{"formula": "bare Ru(0001) surface", "case": "reaction RuO4 → RuO3* + O* at a full inhibitor layer of iodoethane (bound by EtI → C2H4* + I* + ½ H2; 2.5 per nm²), surface cell area 1.57 nm², p = 10 Pa", "xc": "transition-state theory on rev-vdW-DF2//r2SCAN+rVV10", "remark": "not checked against measurements; from a constrained structure, not a true saddle; the inhibitors move aside, over an unknown barrier; with estimated vibrations", "log k_b (base 10, backward reaction, s⁻¹) at 250 °C": 9.5, "log10 of the reaction probability at 250 °C": 0.0}
{"formula": "Si3N4", "case": "recoiling Si atom, β-Si3N4 structure, bonded to 4 N, 182-atom cell at 0 K, kicked about 3° off [-1010], 55° from pointing at a bonded neighbour, on a line that passes 0.9 Å from the N atom 3.2 Å ahead, one trajectory after a recoil of 74 eV", "xc": "r2SCAN molecular dynamics", "ΔE_pot at 3.5 fs (relative to the pristine crystal) [eV]": 7.76, "ΔE_pot at 5.05 fs (relative to the pristine crystal) [eV]": 11.40, "ΔE_pot at 7.2 fs (relative to the pristine crystal) [eV]": 16.31, "ΔE_pot at 11.25 fs (relative to the pristine crystal) [eV]": 33.60, "ΔE_pot at 16.58 fs (relative to the pristine crystal) [eV]": 28.39, "ΔE_pot at 24.35 fs (relative to the pristine crystal) [eV]": 31.03}